{"compound": "PaFeBiO5", "space_group": "C2/c", "method": "r²SCAN+U", "electron DOS effective mass [m_0]": 4.5, "300 K effective density of conduction-band states N_C [cm⁻³]": 2.4e+20, "spacing of the two lowest conduction bands in the spin channel of the CBM [eV]": 0.12, "effective mass (holes) [m_0]": 11, "hole DOS effective mass [m_0]": 9.8, "effective density of states in the valence band at 300 K [cm⁻³]": 7.7e+20}
{"compound": "Na2Ba6Mn2Ru2O17", "space_group": "P63/mmc", "method": "r²SCAN+U", "electron DOS effective mass [m_0]": 6.6, "300 K effective density of conduction-band states N_C [cm⁻³]": 4.2e+20, "spacing of the two lowest conduction bands in the spin channel of the CBM [eV]": 0.00, "effective mass (holes) [m_0]": 12, "hole DOS effective mass [m_0]": 11, "effective density of states in the valence band at 300 K [cm⁻³]": 9.7e+20}
{"compound": "C5H11MnNO6", "space_group": "Cc", "method": "r²SCAN+U+rVV10", "electron DOS effective mass [m_0]": 9.3, "300 K effective density of conduction-band states N_C [cm⁻³]": 7.2e+20, "spacing of the two lowest conduction bands in the spin channel of the CBM [eV]": 0.02, "effective mass (holes) [m_0]": 30, "hole DOS effective mass [m_0]": 20, "effective density of states in the valence band at 300 K [cm⁻³]": 2.2e+21}
{"compound": "MoCeSrN4", "space_group": "P2_1/m", "method": "r²SCAN", "electron DOS effective mass [m_0]": 15, "300 K effective density of conduction-band states N_C [cm⁻³]": 1.5e+21, "CB1–CB2 separation [eV]": 0.00, "effective mass (holes) [m_0]": 2.3, "hole DOS effective mass [m_0]": 3.7, "effective density of states in the valence band at 300 K [cm⁻³]": 1.8e+20}
{"compound": "GaO", "space_group": "P4_12_12", "method": "r²SCAN", "electron DOS effective mass [m_0]": 2.2, "300 K effective density of conduction-band states N_C [cm⁻³]": 8.2e+19, "CB1–CB2 separation [eV]": 0.00, "effective mass (holes) [m_0]": 7.8, "hole DOS effective mass [m_0]": 17, "effective density of states in the valence band at 300 K [cm⁻³]": 1.7e+21}
{"compound": "ThAg2Rb2Se4", "space_group": "C2/m", "method": "r²SCAN+rVV10", "electron DOS effective mass [m_0]": 0.79, "300 K effective density of conduction-band states N_C [cm⁻³]": 1.7e+19, "CB1–CB2 separation [eV]": 0.36, "effective mass (holes) [m_0]": 0.93, "hole DOS effective mass [m_0]": 2.0, "effective density of states in the valence band at 300 K [cm⁻³]": 7.2e+19}
{"compound": "C13H16O3", "space_group": "P2_1", "method": "r²SCAN+rVV10", "electron DOS effective mass [m_0]": 4.9, "300 K effective density of conduction-band states N_C [cm⁻³]": 2.7e+20, "CB1–CB2 separation [eV]": 0.12, "effective mass (holes) [m_0]": 15, "hole DOS effective mass [m_0]": 9.1, "effective density of states in the valence band at 300 K [cm⁻³]": 6.9e+20}
{"compound": "RhBa3O5", "space_group": "P4/mbm", "method": "r²SCAN", "electron DOS effective mass [m_0]": 2.8, "300 K effective density of conduction-band states N_C [cm⁻³]": 1.2e+20, "spacing of the two lowest conduction bands in the spin channel of the CBM [eV]": 0.00, "energy of the opposite-spin conduction band minimum above the CBM [eV]": 3.07, "effective mass (holes) [m_0]": 1.5, "hole DOS effective mass [m_0]": 4.6}
{"compound": "GaK2RbI4", "space_group": "P2/m", "method": "r²SCAN+rVV10", "electron DOS effective mass [m_0]": 0.98, "300 K effective density of conduction-band states N_C [cm⁻³]": 2.4e+19, "CB1–CB2 separation [eV]": 0.63, "effective mass (holes) [m_0]": 3.4, "hole DOS effective mass [m_0]": 7.8, "effective density of states in the valence band at 300 K [cm⁻³]": 5.4e+20}
{"compound": "C8H7NO4S", "space_group": "P-1", "method": "r²SCAN+rVV10", "electron DOS effective mass [m_0]": 8.3, "300 K effective density of conduction-band states N_C [cm⁻³]": 6e+20, "CB1–CB2 separation [eV]": 0.03, "effective mass (holes) [m_0]": 5.0, "hole DOS effective mass [m_0]": 6.1, "effective density of states in the valence band at 300 K [cm⁻³]": 3.7e+20}
{"compound": "TeSe3O", "space_group": "P1", "method": "r²SCAN+rVV10", "electron DOS effective mass [m_0]": 2.5, "300 K effective density of conduction-band states N_C [cm⁻³]": 1e+20, "CB1–CB2 separation [eV]": 0.21, "effective mass (holes) [m_0]": 1.0, "hole DOS effective mass [m_0]": 1.6, "effective density of states in the valence band at 300 K [cm⁻³]": 4.9e+19}
{"compound": "ErHo2Li3Se6", "space_group": "C2/m", "method": "r²SCAN", "electron DOS effective mass [m_0]": 1.2, "300 K effective density of conduction-band states N_C [cm⁻³]": 3.1e+19, "CB1–CB2 separation [eV]": 0.57, "effective mass (holes) [m_0]": 0.77, "hole DOS effective mass [m_0]": 2.2, "effective density of states in the valence band at 300 K [cm⁻³]": 8.2e+19}
{"compound": "C15H12AuNO2", "space_group": "P-1", "method": "r²SCAN+rVV10", "electron DOS effective mass [m_0]": 1.7, "300 K effective density of conduction-band states N_C [cm⁻³]": 5.5e+19, "CB1–CB2 separation [eV]": 0.63, "effective mass (holes) [m_0]": 16, "hole DOS effective mass [m_0]": 8.2, "effective density of states in the valence band at 300 K [cm⁻³]": 5.9e+20}
{"compound": "La3EuZr4O14", "space_group": "R-3m", "method": "r²SCAN", "electron DOS effective mass [m_0]": 7.1, "300 K effective density of conduction-band states N_C [cm⁻³]": 4.8e+20, "spacing of the two lowest conduction bands in the spin channel of the CBM [eV]": 3.42, "energy of the opposite-spin conduction band minimum above the CBM [eV]": 3.47, "effective mass (holes) [m_0]": 8.1, "hole DOS effective mass [m_0]": 7.3}
{"compound": "AgAsS2O8", "space_group": "R-3", "method": "r²SCAN", "electron DOS effective mass [m_0]": 0.79, "300 K effective density of conduction-band states N_C [cm⁻³]": 1.7e+19, "CB1–CB2 separation [eV]": 0.53, "effective mass (holes) [m_0]": 2.9, "hole DOS effective mass [m_0]": 9.5, "effective density of states in the valence band at 300 K [cm⁻³]": 7.4e+20}
{"compound": "AgLaO2", "space_group": "P6_3/mmc", "method": "r²SCAN", "electron DOS effective mass [m_0]": 0.82, "300 K effective density of conduction-band states N_C [cm⁻³]": 1.9e+19, "CB1–CB2 separation [eV]": 0.59, "effective mass (holes) [m_0]": 3.8, "hole DOS effective mass [m_0]": 19, "effective density of states in the valence band at 300 K [cm⁻³]": 2e+21}
{"compound": "Bi2TlRbCs2", "space_group": "Ibam", "method": "r²SCAN+rVV10", "electron DOS effective mass [m_0]": 0.12, "300 K effective density of conduction-band states N_C [cm⁻³]": 9.9e+17, "CB1–CB2 separation [eV]": 0.39, "effective mass (holes) [m_0]": 1.2, "hole DOS effective mass [m_0]": 2.3, "effective density of states in the valence band at 300 K [cm⁻³]": 8.8e+19}
{"compound": "BeBaP2O7", "space_group": "P-1", "method": "r²SCAN", "electron DOS effective mass [m_0]": 0.51, "300 K effective density of conduction-band states N_C [cm⁻³]": 9e+18, "CB1–CB2 separation [eV]": 0.34, "effective mass (holes) [m_0]": 8.0, "hole DOS effective mass [m_0]": 7.1, "effective density of states in the valence band at 300 K [cm⁻³]": 4.7e+20}
{"compound": "V4PbBa3O14", "space_group": "P-1", "method": "r²SCAN", "electron DOS effective mass [m_0]": 9.5, "300 K effective density of conduction-band states N_C [cm⁻³]": 7.4e+20, "CB1–CB2 separation [eV]": 0.02, "effective mass (holes) [m_0]": 16, "hole DOS effective mass [m_0]": 10, "effective density of states in the valence band at 300 K [cm⁻³]": 8.2e+20}
{"compound": "MnPb4Sb6S14", "space_group": "P2_1/c", "method": "r²SCAN", "electron DOS effective mass [m_0]": 0.82, "300 K effective density of conduction-band states N_C [cm⁻³]": 1.9e+19, "spacing of the two lowest conduction bands in the spin channel of the CBM [eV]": 0.00, "effective mass (holes) [m_0]": 3.6, "hole DOS effective mass [m_0]": 3.2, "effective density of states in the valence band at 300 K [cm⁻³]": 1.5e+20}
{"compound": "(NH3OH)2TiF6·2H2O", "space_group": "P2_1/c", "method": "r²SCAN+U+rVV10", "electron DOS effective mass [m_0]": 42, "300 K effective density of conduction-band states N_C [cm⁻³]": 6.9e+21, "CB1–CB2 separation [eV]": 0.00, "effective mass (holes) [m_0]": 7.2, "hole DOS effective mass [m_0]": 8.3, "effective density of states in the valence band at 300 K [cm⁻³]": 6e+20}
{"compound": "K3Cr4O12(PO4)", "space_group": "Cc", "method": "r²SCAN", "electron DOS effective mass [m_0]": 13, "300 K effective density of conduction-band states N_C [cm⁻³]": 1.2e+21, "CB1–CB2 separation [eV]": 0.00, "hole DOS effective mass [m_0]": 29, "effective density of states in the valence band at 300 K [cm⁻³]": 3.9e+21, "E(VB) − E(VB−1) [eV]": 0.00}
{"compound": "HgMg2S3", "space_group": "Fdd2", "method": "r²SCAN", "electron DOS effective mass [m_0]": 0.27, "300 K effective density of conduction-band states N_C [cm⁻³]": 3.5e+18, "CB1–CB2 separation [eV]": 0.92, "effective mass (holes) [m_0]": 1.5, "hole DOS effective mass [m_0]": 2.3, "effective density of states in the valence band at 300 K [cm⁻³]": 8.6e+19}
{"compound": "Ga2K2As2O", "space_group": "C2/m", "method": "r²SCAN", "electron DOS effective mass [m_0]": 0.70, "300 K effective density of conduction-band states N_C [cm⁻³]": 1.5e+19, "CB1–CB2 separation [eV]": 1.32, "effective mass (holes) [m_0]": 0.57, "hole DOS effective mass [m_0]": 2.7, "effective density of states in the valence band at 300 K [cm⁻³]": 1.1e+20}
{"compound": "Na4ThS4", "space_group": "C2/m", "method": "r²SCAN+rVV10", "electron DOS effective mass [m_0]": 2.3, "300 K effective density of conduction-band states N_C [cm⁻³]": 8.6e+19, "CB1–CB2 separation [eV]": 0.30, "effective mass (holes) [m_0]": 2.1, "hole DOS effective mass [m_0]": 4.9, "effective density of states in the valence band at 300 K [cm⁻³]": 2.7e+20}
{"compound": "NiBiLiF6", "space_group": "P4_2nm", "method": "r²SCAN+U", "electron DOS effective mass [m_0]": 13, "300 K effective density of conduction-band states N_C [cm⁻³]": 1.2e+21, "spacing of the two lowest conduction bands in the spin channel of the CBM [eV]": 0.00, "effective mass (holes) [m_0]": 8.8, "hole DOS effective mass [m_0]": 11, "effective density of states in the valence band at 300 K [cm⁻³]": 9.7e+20}
{"compound": "CdCoKH6", "space_group": "P312", "method": "r²SCAN", "electron DOS effective mass [m_0]": 2.2, "300 K effective density of conduction-band states N_C [cm⁻³]": 8.1e+19, "CB1–CB2 separation [eV]": 1.55, "effective mass (holes) [m_0]": 31, "hole DOS effective mass [m_0]": 34, "effective density of states in the valence band at 300 K [cm⁻³]": 5e+21}
{"compound": "K2CoV2O7", "space_group": "P-421m", "method": "r²SCAN+U", "electron DOS effective mass [m_0]": 13, "300 K effective density of conduction-band states N_C [cm⁻³]": 1.1e+21, "spacing of the two lowest conduction bands in the spin channel of the CBM [eV]": 0.00, "energy of the opposite-spin conduction band minimum above the CBM [eV]": 0.07, "effective mass (holes) [m_0]": 11, "hole DOS effective mass [m_0]": 9.6}
{"compound": "C18H10N4", "space_group": "C2/c", "method": "r²SCAN+rVV10", "electron DOS effective mass [m_0]": 3.4, "300 K effective density of conduction-band states N_C [cm⁻³]": 1.6e+20, "CB1–CB2 separation [eV]": 0.26, "effective mass (holes) [m_0]": 4.4, "hole DOS effective mass [m_0]": 3.8, "effective density of states in the valence band at 300 K [cm⁻³]": 1.9e+20}
{"compound": "KAcTiS4", "space_group": "P21/m", "method": "r²SCAN+rVV10", "electron DOS effective mass [m_0]": 3.9, "300 K effective density of conduction-band states N_C [cm⁻³]": 1.9e+20, "CB1–CB2 separation [eV]": 0.13, "effective mass (holes) [m_0]": 1.3, "hole DOS effective mass [m_0]": 2.9, "effective density of states in the valence band at 300 K [cm⁻³]": 1.2e+20}
{"compound": "CrSbP2O8", "space_group": "P2_1/m", "method": "r²SCAN+U", "electron DOS effective mass [m_0]": 13, "300 K effective density of conduction-band states N_C [cm⁻³]": 1.2e+21, "spacing of the two lowest conduction bands in the spin channel of the CBM [eV]": 0.00, "effective mass (holes) [m_0]": 4.3, "hole DOS effective mass [m_0]": 6.4, "effective density of states in the valence band at 300 K [cm⁻³]": 4e+20}
{"compound": "V4CaO10", "space_group": "Pmm2", "method": "r²SCAN+U", "electron DOS effective mass [m_0]": 7.9, "300 K effective density of conduction-band states N_C [cm⁻³]": 5.6e+20, "spacing of the two lowest conduction bands in the spin channel of the CBM [eV]": 0.42, "effective mass (holes) [m_0]": 10, "hole DOS effective mass [m_0]": 8.9, "effective density of states in the valence band at 300 K [cm⁻³]": 6.7e+20}